Simulation summary

## ZrNiSi (space group I4/mmm)
r²SCAN+rVV10 results
calculated energy gap: 0.00 eV

## Sr2Mg2GaSn (space group P2_1/m)
PET-OMAD-S (machine-learned potential) results
isotropic shear modulus μ (Hill approximation): 20.05 GPa
E_VRH: 49.93 GPa
highest Γ-point phonon frequency of the simulation cell: 227.0 1/cm
Poisson's ratio (Voigt–Reuss–Hill average): 0.245
polycrystalline longitudinal elastic wave velocity vl: 3.836 km/s
shear sound speed (polycrystalline): 2.229 km/s

## Mg3PtAl3Ge2 (space group P-62m), (10-10) surface, 11.7 Å film
DFT (LDA) results
density of states within about 0.2 eV of the Fermi energy: 0.232 states/eV per atom

## IrCo2Al4 (space group R-3m), (0001) surface, 19.4 Å film
HSE12s results
calculated energy gap: 0.00 eV

## YSc2Pd4Zn (space group R-3m)
DFT (r2SCAN) results
lattice constant a: 4.593 angstrom
lattice constant c: 23.63 angstrom

## Co5Ge3 (space group P6_3/mcm)
r²SCAN+rVV10 results
remark: doubtful: it includes the strain energy of another functional's geometry
formation energy per atom: 0.01 eV/atom

## BaRhB (space group P4/nmm)
PET-OMat-S (machine-learned potential) results
remark: without LO-TO splitting
highest optical phonon frequency at Γ: 497 1/cm

## Pt6Ni5P (space group Immm), (001) surface, 5.7 Å film
DFT-PBEsol results
magnetization M: 0.36 μB/atom

## BaPdP (space group P-6m2), neutral V_Ba, 24 atoms per supercell
DFT (r2SCAN) results
average outward breathing displacement of the defect's nearest neighbours: -0.004 angstrom
largest displacement magnitude among host-lattice atoms: 0.119 angstrom

## In8Al, (100) thin film, approximately 10 Å thick, with Ga on the outermost In sites
hybrid DFT (HSE06) results
density of states within about 0.2 eV of the Fermi energy: 0.394 states/eV per atom

## β2-Na2ThF6(10-10), 15.6 Å thick
r²SCAN+SOC results
electron affinity (EA): 0.99 eV

## Mn3Fe4(100) (space group C2/m), 8.0 Å thick
hybrid DFT (HSE06) results
magnetization M: 3.24 μB/atom

## HfZr2Ag (space group P4/mmm), (110) surface, 8.9 Å film
DFT (LDA) results
density of states within about 0.2 eV of the Fermi energy: 1.318 states/eV per atom

## chalcopyrite ZnSnP2 (space group I-42d), Te_Zn, doped with 10% tellurium
DFT-PBEsol results
calculated width of the largest electronic gap close to EF: 0.452 eV
calculated HOMO-LUMO gap: 0.452 eV
experiment: undoped ZnSnP2 (I-42d): band gap = 1.45 eV (298 K)

## TaPdZn2 (space group P4/mmm)
hybrid DFT (HSE06) results
density of states within about 0.4 eV of the Fermi energy: 0.318 states/eV per atom

## K2NiF4-type Ca2SiO4 (space group I4/mmm)
hybrid DFT (HSE06) results
calculated width of the largest electronic gap close to EF: 6.146 eV
calculated HOMO-LUMO gap: 6.146 eV